Calculated properties

LaRhAs [I41md]
functional: r2SCAN+rVV10
ΔH_f: -1.28 eV/atom

orthorhombic Cl3 Tl1 [Fdd2, No. 43]
functional: DFT-r2SCAN
ρ_calc: 4.27 g cm⁻³
atomization energy per atom: 2.31 eV/atom
observed: Cl3 Tl1 (C2/m): density = 4.7 g/cm³ (298 K), cohesive energy = 2.27 eV per atom (298 K)

monoclinic Ga1 Li1 O6 Si2 [C2, No. 5]
functional: DFT-r2SCAN
ΔH_f: -2.70 eV/atom

cubic Ca1 Cu3 Ni4 O12 [Im-3, No. 204]
functional: DFT-r2SCAN
ρ_calc: 6.04 g cm⁻³
atomization energy per atom: 4.47 eV/atom
total DOS at the Fermi energy: 0.144 per eV per atom